Calculated properties

VSnO4 in I41md was studied in vdW-DF-cx (remark: doubtful: the cell and its end members may not have kept one structure), where its ΔE$_{mix}$ vs. P42/mnm SnO$_2$ and P42/mnm VO$_2$ equals 73.42 meV/atom.